Calculated properties

compound & space group & functional & theoretical E_gap [eV] \\
\hline
V15Zr8SbO56 & R3, no. 146 & HSE06 hybrid DFT & 4.07 \\